Simulation summary

When the fourth intermediate in the aqueous cleavage of the Si-N bond of Si(NH2)F2-NHSiH3 (a cluster model of silicon nitride) by water (helped by NH3) (3 further explicit waters, etchant at 1 mol/L, associative path; at this point: adduct) is calculated with ωB97M-V/SMD//B3LYP-D4, the Si–N(leaving group) Wiberg bond index is 0.60, the intrinsic atomic orbital (IAO) charge on the Si center is 1.85 e and the net atomic charge of the leaving N from IAO population analysis is -1.15 e.

We ran r²SCAN-D4/SMD//B3LYP-D4 with no outer waters on the aqueous conversion of [Au(C2H6NO)(H2O)2]²⁺ (square planar, singlet, ligand bound by 1 alcohol O and 1 amine N) to [Au(C2H7NO)(OH)(H2O)]²⁺ (square planar, singlet, ligand bound by 1 alcohol OH and 1 amine N, protonated at coordinated alcohol O) (balanced by liquid water; ligand, in any protonation state: ethanolamine) (remark: not checked against measurements) and found that its standard Gibbs energy change at 25 °C is 7.0 kJ/mol.